Simulation summary

compound, space group, theory, formation energy from the elements [eV per atom], expt.
PtBr2, "Pnnm, No. 58", r²SCAN+D4, -0.26, PtBr2 (phase not stated): formation enthalpy = -19.2 kcal/mol (298 K)
CaMg3Zn2As4, "P-3m1, No. 164", DFT (r2SCAN), -0.80, -
PSCl, "P21/c, No. 14", HSE06+D3, -0.43, -
Rh2H3, P-4m2, DFT-PBEsol, -0.02, -
La2PBr2, "P-3m1, No. 164", optB86b-vdW, -1.86, -
Li2CaGe2, "R-3m, No. 166", r²SCAN+rVV10, -0.53, -
Th2SnPo, R3m, DFT (r2SCAN), -0.77, -
SrGa7, "P4/mmm, No. 123", DFT (r2SCAN), -0.29, -
NaI, "Fm-3m, No. 225", r²SCAN+rVV10, -1.47, formation enthalpy = -1.491 eV/atom (298 K)
AgHg2GaTe4, "Pm, No. 6", HSE06+D3, -0.22, -
HfMo2O8, "P-3m1, No. 164", DFT (r2SCAN), -2.55, -
CaCl2, "Pa-3, No. 205", DFT (r2SCAN), -2.72, "CaCl2 (hydrophilite, Pnnm): formation enthalpy = -795 kJ/mol (298 K)"
Ba2PbTiO6, "R-3m, No. 166", DFT (r2SCAN), -2.64, -
Rb2TiAs2, "Ibam, No. 72", r²SCAN+rVV10, -0.80, -
NaZnSi, "P4/nmm, No. 129", DFT (r2SCAN), 0.01, -
Th2SiN2, "I4/mmm, No. 139", DFT (r2SCAN), -1.30, -